optB88-vdW//r²SCAN+rVV10 run on amorphous SiO2 with 4.1 OH per nm², reaction [C4H10O3P]* + Mo(CO)6 → [C4H10O3P]Mo(CO)5* + CO at a full inhibitor layer of butylphosphonic acid (bound by BuPO3H2 + OH* → PC4H10O3* + H2O; 3.4 per nm²), less one molecule per cell,, 1.45 nm² cell (remark: not checked against measurements; an unconfirmed saddle; one patch of a glass that a learned potential made; the slab has a lower form) finished: E_TS − E(separated reactants) = 0.09 eV, activation barrier relative to the adsorbed state = 1.34 eV